Vanadium on the Si site complexed with P on the Si site in 4H-SiC (4H polytype, charge +1, spin 1/2, on the quasi-cubic site of Si and the quasi-cubic site of Si, about C1 symmetry, nucleus: Si with 4 C at 1.87 to 1.89 Å, 3.1 Å from the atom with the most spin) was studied in r2SCAN on HSE06 geometries (remark: the isotropic part lacks core polarization), where its isotropic hyperfine constant a(²⁹Si) equals -30.8 MHz and its silicon-29 dipolar hyperfine coupling constant (A∥ − A_iso)/2 equals -2.10 MHz.
Within r2SCAN on HSE06 geometries, Ag on the Si site in beta-Si₃N₄ in No. 176 (charge -2, spin 1/2, about Cs symmetry, nucleus: Si with 4 N at 1.65 to 1.76 Å, 3.14 Å from the atom with the most spin, mean of 2 alike) (remark: the isotropic part lacks core polarization) is found to have an isotropic hyperfine constant a(²⁹Si) of 3.12 MHz and a silicon-29 dipolar hyperfine coupling constant (A∥ − A_iso)/2 of -0.84 MHz.
Within DD-PBE0 on HSE06 geometries, substitutional Te complexed with substitutional S in c-Si (charge +1, spin 1/2, about Cs symmetry, nucleus: Si with 1 S at 2.31 Å and 3 Si at 2.33 to 2.35 Å, with the most spin, mean of 2 alike) (remark: probably depends on the cell's size; sensitive to the k-mesh; the isotropic part lacks core polarization) is found to have an isotropic hyperfine constant a(²⁹Si) of -23.2 MHz and a silicon-29 dipolar hyperfine coupling constant (A∥ − A_iso)/2 of -8.46 MHz.
Sn on the Si site complexed with S on the O site in quartz (SiO₂) in No. 154 (charge +1, spin 1/2, about C1 symmetry, nucleus: Si with 3 O at 1.58 to 1.59 Å and 1 S at 2.17 Å, 2.17 Å from the atom with the most spin) was studied in r2SCAN on HSE06 geometries (remark: the isotropic part lacks core polarization), where its isotropic hyperfine constant a(²⁹Si) equals 21.9 MHz and its silicon-29 dipolar hyperfine coupling constant (A∥ − A_iso)/2 equals 0.59 MHz.
Within r2SCAN on HSE06 geometries, a vacant Hf site complexed with a Si-on-Hf antisite in zircon-type HfSiO₄ (charge -1, spin 1/2, about C1 symmetry, nucleus: Si with 4 O at 1.61 to 1.70 Å, 1.7 Å from the atom with the most spin) (remark: the isotropic part lacks core polarization) is found to have an isotropic hyperfine constant a(²⁹Si) of 33.1 MHz and a silicon-29 dipolar hyperfine coupling constant (A∥ − A_iso)/2 of -0.88 MHz.